RPBE on r2SCAN geometries gives a recoiling O atom in InGaZnO4 (layered, Ga/Zn-ordered structure, axes b < a < c, bonded to 1 Ga and 3 In, 182-atom cell at 0 K, kicked along [-1 0.49 -0.37], 60° from pointing at a bonded neighbour, on a line that passes 0.8 Å from the Zn atom 3.7 Å ahead, one trajectory after a recoil of 20.6 eV) (remark: not checked against measurements; may be off, as a trajectory didn't conserve energy well; may depend on the k-points and the cell's size) a highest potential energy of any trajectory frame, referenced to the ideal crystal of 16.40 eV. r2SCAN meta-GGA predicts that Pca2₁ HfO₂ with 6.25% Tm on cation sites, compensated by vacancies on 1.56% of O sites (zero stress, one Hf₃₀Tm₂O₆₃ SQS supercell, coherent switching path through the t-phase) (remark: the same calculation in r2SCAN+rVV10 missed its lab check; the tetragonal structure is distorted; real films switch at far lower fields) has an intrinsic coercive field from the maximum slope of the switching path, forward of 16.7 MV/cm and an intrinsic coercive field from max. dE/dP along the path, backward switching of 16.0 MV/cm. r2SCAN+rVV10 predicts that the antipolar Pbca phase of Hf₀.₅Zr₀.₅O₂ with 6.25% cation-site Al and 3.12% anion-site Cl substitution (fully relaxed, single Hf₁₅Zr₁₅Al₂O₆₂Cl₂ SQS) has a volume per cation of 33.49 Å^3. PBEsol on r2SCAN geometries predicts that Re on Ta's site in amorphous TaC (mean over sites) (remark: not checked against measurements; a learned potential made the glass; sites were chosen for an easy hop of the host's atom) has an Eb(solute–V_Ta), neighbouring pair, positive for attraction of -0.19 eV. G0W0@ωB97X-D3(BJ)//ωB97X-D3(BJ) predicts that gaseous MoCp(OMe)2 (name: (cyclopentadienyl)dimethoxomolybdenum) (remark: not checked against measurements) has a binding energy of occupied level 13, counted from the highest, with levels of like energy grouped of 14.1 eV, a binding energy of occupied level 14, counted from the highest, with levels of like energy grouped of 14.2 eV, a binding energy of occupied level 15, counted from the highest, with levels of like energy grouped of 14.9 eV, a binding energy of occupied level 16, counted from the highest, with levels of like energy grouped of 15.1 eV, a binding energy of occupied level 17, counted from the highest, with levels of like energy grouped of 15.3 eV and a binding energy of occupied level 18, counted from the highest, with levels of like energy grouped of 17.8 eV. HSE06 hybrid DFT gives an O vacancy with added H near the interface of monoclinic HfO₂(001) on amorphous SiO₂ (distance to interface 1 = 0.2 Å, in m-HfO₂) (remark: one site in one model; a metastable level; the defect moves or rebonds away from this site; includes a wider rearrangement of the stack; its depth differs with its charge; this method missed its lab check) an ε(+1/0) − E_VBM (monoclinic HfO₂) of 5.21 eV and an ε(0/-1) − E_VBM (monoclinic HfO₂) of 3.88 eV. r2SCAN meta-GGA predicts that Al_Ga near the a-HfO₂/a-InGaZnO₄ interface (z = 2.9 Å into amorphous InGaZnO₄, with z = 0 at interface 1) (remark: one site in one model; shallow levels aren't counted) has a thermodynamically stable charge state with EF at the valence band maximum of amorphous InGaZnO₄ of 1 e and a stable defect charge for the Fermi level at the bottom of the conduction band of amorphous InGaZnO₄ of 0.00 e. r2SCAN meta-GGA gives a Mg_Ga center in β-Ga₂O₃ in C2/m (4i Wyckoff site, 6 O neighbours, mean distance 2.00 Å) a minimum Mg–O interatomic distance in charge state +1 of 1.98 Å and a distance of the Mg atom from the lattice site, charge +1 of 0.11 Å. DFT (PBEsol) predicts that the band of the O-H stretch of hydrogen-bonded OH bonded to Si (one mode per cell) at the reacting site after the step O-H* + MoOCl4 → O-MoOCl3* + HCl on SiO₂(101) (α-cristobalite, 4.9 single silanols/nm²) (1.6 nm² surface cell) (remark: not checked against measurements; the product may have lower forms) has an IR intensity per cell with the field normal to the surface of 190 km/mol. harmonic transition-state theory on r2SCAN+rVV10//rev-vdW-DF2 predicts that the reaction N2H4* → NH2NH* + H* on Ru(10-15) precovered with 1.8 (EtCp) per nm² (1.69 nm² cell) (remark: the same calculation in rev-vdW-DF2 missed its lab check on clean surfaces' barriers) has a log₁₀ of the forward rate constant kf (s⁻¹) at 200 °C of 8.2, a log₁₀ of the forward rate constant kf (s⁻¹) at 300 °C of 9.1, a log₁₀ of the forward rate constant kf (s⁻¹) at 400 °C of 9.7 and a log10(k_rev/s⁻¹) at 300 °C, per site at unit coverages of -1.2. rev-vdW-DF2//r2SCAN+rVV10 gives the reaction H(surface) + 1/2 I2(g) → I(surface) + 1/2 H2(g) on H-capped 4H-SiC(0001) with 3.1 H per nm² swapped for I (one H on every top Si before exchange) (0.98 nm² supercell) (remark: r2SCAN+rVV10 missed its lab check on metals; on the hexagonally stacked one of this polytype's two terraces) a ΔEr averaged over coverage from 0 to this value of -0.83 eV. DD-RSH-CAM gives a Na_Nb center in ferroelectric NbLiO₃ a q_min (lowest stable charge state) of -4 e. HSE06 on r2SCAN geometries gives an In atom (bonded to 5 O at 2.08 to 2.16 Å) in amorphous In-Zn-O with In:Zn = 2:1 (pristine, quenched model 7) (remark: such values missed their lab check, which had only other elements; a learned potential made the glass) an indium-115 quadrupolar coupling C_Q of -80 MHz. HSE06 at r2SCAN's lattice predicts that Ga on Al's site next to interstitial N in wurtzite AlN in P63mc (charge +3, C1 symmetry, local vibrational mode: the only one, mainly a stretch of N-N) (remark: the structure may be metastable in r2SCAN) has a harmonic frequency ω of 2335 1/cm. r2SCAN meta-GGA gives the C40-VSi₂(0001)/O (7 nm⁻²)/C40-VSi₂(0001) structure (stack given from the bottom upwards, close-packed rows aligned) (remark: an idealized interface; a lower structure may exist) a net Bader charge of the O normalized to interface area of -11.2 e/nm². HSE06 hybrid DFT gives Fe on Ga's site next to Ge on Ga's site in wurtzite GaN in P63mc (charge 0, spin 2, about C1 symmetry, nucleus: N with 1 Ge at 1.83 Å, 2 Ga at 1.95 Å and 1 Fe at 2.10 Å, 2.1 Å from the atom with the most spin) a principal component of A(¹⁴N) with the smallest absolute value of 2.13 MHz, a ¹⁴N HFC principal value Aii (second largest in magnitude) of 2.51 MHz, an A(¹⁴N) principal value (largest in magnitude) of 4.04 MHz and a core-polarization correction to the ¹⁴N Fermi-contact hyperfine coupling of -0.39 MHz. HSE06 on r2SCAN geometries predicts that an In atom (bonded to 4 O; to 5 O without the defect; 2.30 Å from the defect) at an O vacancy (charge +2; the missing O was bonded to 2 In and 1 Ga; nearest metals In at 2.3 Å, In at 2.4 Å, Ga at 3.3 Å, In at 3.4 Å and In at 3.6 Å) in amorphous In-Ga-O with In:Ga = 1:1 (remark: such values missed their lab check, which had only other elements; a learned potential made the glass) has an indium-115 quadrupolar coupling C_Q of 312 MHz. HSE06 hybrid DFT gives a Pt_Ti center in rutile TiO₂ in P4₂/mnm (charge +2, spin 1, about C1 symmetry, nucleus: Ti with 6 O at 1.81 to 2.14 Å, 2.14 Å from the atom with the most spin, mean of 2 alike) an atomic spin population (Voronoi partitioning) of -0.015 electrons, a s-orbital spin population in the atom's PAW sphere of -0.001 electrons, a PAW-sphere p spin population of the atom of -0.002 electrons and a d-orbital spin population in the atom's PAW sphere of -0.013 electrons. r2SCAN+rVV10//rev-vdW-DF2 predicts that the reaction TiBr4* → TiBr3* + Br* on Al-terminated Al3Ti(110) precovered with 3.6 CH3CH(CH2)CH3 per nm² (1.4 nm² cell) (remark: the same calculation in rev-vdW-DF2 missed its lab check on clean surfaces' barriers; the layer rearranges into a higher form than its reference, and a lower one may exist; it binds differently on the clean surface; the clean surface's value is doubtful) has a change in apparent activation energy relative to the clean surface, both measured from the gas phase of 2.25 eV. r2SCAN meta-GGA gives an O vacancy holding one H (charge 0; as H on metal; the missing O was bonded to 1 Ga and 3 Zn; nearest metals Zn at 1.6 Å, Ga at 1.8 Å, Zn at 2.2 Å, Zn at 2.7 Å and Zn at 3.5 Å) in a-In–Ga–Zn–O with cation ratio In:Ga:Zn = 1:3:6 (remark: not checked against measurements; a learned potential made the glass; this form is never the stable one in HSE06) an rms EPR linewidth ΔB_rms (whole pattern, In, Ga and H hyperfine structure) of 62.5 mT, an rms width of the whole ESR spectrum from In, Ga and H hyperfine coupling with the dominant nucleus omitted of 22.3 mT and a normalized participation ratio of the spin density (~150-atom cell) of 0.047. HSE06 hybrid DFT predicts that a Fe_Al center in Al₅Y₃O₁₂ garnet (24d site, 4-fold O coordination, mean distance 1.77 Å) (remark: this method missed its lab check on levels) has a ZPL position for hole capture by a center of charge -1 of 4.18 eV, a reorganisation energy λ for hole capture by a centre of charge -1 of 1.17 eV, an average phonon energy for hole capture in charge state -1 of 77 meV, a lower bound on the electron–phonon coupling strength (Huang–Rhys S) for hole capture at defect charge -1 of 15.3, a classical activation barrier to radiationless hole capture at a centre of charge -1 of 1.93 eV and an Eem (radiative h⁺ capture, initial charge -1) of 3.01 eV. r2SCAN+rVV10//rev-vdW-DF2 predicts that the reaction Hf(MeCp)* → Hf* + (MeCp)* on Si-terminated HfSi(210) (axes b < c < a) (remark: the same calculation in rev-vdW-DF2 missed its lab check; a much lower path may exist) has an activation energy from the adsorbed reactant of 2.29 eV. TASK on r2SCAN+rVV10 geometries predicts that (001)-oriented polar orthorhombic Hf₀.₅Zr₀.₅O₂ (space group Pca2_1) between short-circuited (110)-oriented molybdenum electrodes (8-cation-plane ordered-alloy film, bcc Mo electrodes strained to the film's in-plane lattice, abrupt monodomain model, P referenced to cubic fluorite, top electrode's interfacial plane replaced by Ru, polarization directed away from the top interface) (remark: not checked against measurements) has an out-of-plane electric field E_film (negative if opposed to the polarization P) of -2.3 MV/cm. PBEsol on rescaled r2SCAN geometries gives the Ni-F pair (Ni on Cu's site and F on Cu's site) in Cu in Fm3̄m (108-atom host supercell) (remark: the same calculation in r2SCAN missed its lab check on indium's pairs in Cu and Ag) a binding energy of the lowest-energy configuration found (positive = attractive) of -0.003 eV.